Formula & Case & Theory & Remark & Result \\
\hline
OH-covered m-HfO₂(-111) (terminal hydroxyls: 2.3 nm⁻², bridging hydroxyls: 2.3 nm⁻²) & reaction O-H* + RuO4 → O-RuO3(OH)*, 1.31 nm² slab cell, gas phase at 10 Pa & transition-state theory on ωB97M-V//r²SCAN+rVV10 & r2SCAN+rVV10 missed its lab check on sticking probabilities; a lower path may exist; its electronic state is in doubt; other bonds change too; the adsorbed and transition states count from slightly different forms of the surface; the product can fall back, so it assumes a further step that takes 1 s; the reference surface relaxed to a lower form; the surface rearranged as it relaxed & log10 of the net rate per site in s⁻¹ at 150 °C, ignoring competing reactions -7.1; log10 of the net rate per site in s⁻¹ at 250 °C, ignoring competing reactions -8.3; log10 of the net rate per site in s⁻¹ at 350 °C, ignoring competing reactions -9.2; log10 of the net rate per site in s⁻¹ at 450 °C, ignoring competing reactions -9.8 \\
a-SiO₂ slab with 4.1 surface OH per nm² & reaction O-H* + AlMe2(OiPr) → O-AlMe2* + iPrOH (AlMe2(OiPr) = isopropoxodimethylaluminium) at a full inhibitor layer of bis(dimethylamino)dimethylsilane (bound by SiMe2(NMe2)2 + H* → SiC4H12N* + C2H7N; 2.1 per nm²), 1.45 nm² slab cell, gas phase at 10 Pa & transition-state theory on ωB97M-V//r²SCAN+rVV10 & not checked against measurements; from a constrained structure, not a true saddle; one patch of a glass that a learned potential made; the slab has a lower form; the top may be a constrained point on the way into the layer; with estimated vibrations & log k (base 10, k in s⁻¹) for the surface reaction from the adsorbed state at 250 °C 6.5; log10 of the backward rate constant (s⁻¹) at 250 °C 6.1 \\